Computed values

Q: What does LAK on r2SCAN geometries give for an O atom (bonded to 3 In and 1 Ga at 1.86 to 2.23 Å) in amorphous InGaZnO4 cooled from the melt at 270 K/ps (non-defective cell, melt-quench realization 1) (remark: such values missed their lab check; a learned potential made the glass)?
A: The ¹⁷O NMR quadrupolar coupling parameter C_Q is 1.65 MHz.